PBEsol ΔSCF on r²SCAN+rVV10 geometries run on amorphous HfO2 bearing 6.7 fluorine atoms per square nanometer, surface Hf atom (bonded to 5 O and F; 4.0 Å below the adsorbate-free surface's top heavy atom) beside reacted SiCl4 (split into Cl3Si (on O) and Cl (on Hf)), adsorption density 0.84 nm⁻² (remark: its lab check passed, but had no case like this; one small patch, and a learned potential made the glass; the surface is metastable, as it has a lower form; other products may be lower; less sure for a transition metal in a compound) finished: XPS chemical shift of Hf 4f7/2 from the substrate component = 0.60 eV
TASK run on Pt_Si–H complex near the interface of HfO2/SiO2 on Si0.75Ge0.25(001) strained to Si, 3.1 Å deep in Si0.75Ge0.25, from interface 1 at its top (001) face bordering SiO2 (remark: one site in one model; one charge is only metastable; not checked against measurements) finished: E(+1/0) − EV, with EV of Si0.75Ge0.25 = -0.13 eV, E(-1/-2) − EV, with EV of Si0.75Ge0.25 = 1.16 eV
r²SCAN-D4/SMD//B3LYP-D4 with 12 explicit outer waters run on reaction [Ga(C10H13N2O8)(H2O)](aq) ⇌ [Ga(C10H12N2O8)]⁻(aq) + H2O + H⁺(aq), ligand, in any protonation state: ethylenediaminetetraacetate (remark: the same calculation in ωB97M-V/SMD missed its lab check; the method's mean absolute error on like measurements is 2.6 log units; a structure keeps a stray imaginary mode) finished: pK_a at 25 °C = 2.5
rev-vdW-DF2//r²SCAN+rVV10 run on OH-covered a-Ta2O5 with 4.7 OH nm⁻², reaction O-Hf(NMe2)3* + H2O → O-Hf(NMe2)2(OH)* + HNMe2 (co-reactant's ligand exchange; following O-H* + Hf(NMe2)4 → O-Hf(NMe2)3* + HNMe2; the grafted Hf is bonded to one O and one OH of the surface), 1.27 nm² slab cell (remark: not checked against measurements; one patch of a glass that a learned potential made; the starting surface has a lower form) finished: E_ads before reaction (negative = bound) = -0.68 eV
rev-vdW-DF2 run on SiH3CH3 on the Ni/Si-terminated (111) surface of NiSi at an initial Cl coverage of 6.9 atoms nm⁻², simulation cell of 1.16 nm² in the surface plane finished: d_min(Si–Ni), adsorbate Si to surface Ni = 2.82 Å, d_min(H–Ni), adsorbate H to surface Ni = 1.64 Å, C-H bond length of the adsorbed species = 1.10 Å, C-Si bond length of the adsorbed species = 1.87 Å, maximum Si-H bond length within the adsorbate = 1.57 Å
rev-vdW-DF2 run on elementary step SiH3N(CH3)2* → N(CH3)2* + SiH3* on the Si-terminated tetragonal MoSi2(112) slab bearing 8.1 Cl per nm², simulation cell of 1.24 nm² in the surface plane (remark: this method missed its lab check on clean surfaces' barriers; the layer has a lower arrangement that the search missed; the surface itself rearranges; the layer rearranges into a higher form than its reference, and a lower one may exist; may include a further rebuilding of the surface) finished: Ea,app (from the gas-phase reactant) = 2.63 eV
HSE06 run on O interstitial in amorphous Ga-Zn-O (Ga:Zn = 1:2), at a site where it rests at charge 0 as a peroxide ion, with O bonded to Ga at 1.97 Å, Zn at 2.29 Å, and O bonded to Zn at 2.05 Å, Ga at 2.11 Å, Zn at 2.21 Å (remark: a learned potential made the glass; not checked against measurements, and a related check on crystals missed; a single hole may be bound too weakly; one site in one model) finished: effective Hubbard correlation energy U of the defect = -1.19 eV
r²SCAN+rVV10 on rescaled rev-vdW-DF2 geometries run on substitutional Rh on one Si site 4.1 Å below the Si-terminated NbSi2(10-12) surface (remark: the same calculation in rev-vdW-DF2 missed its lab check on pure metals) finished: ΔE_sub (Rh from Rh(s), Si to Si(s)) = 1.49 eV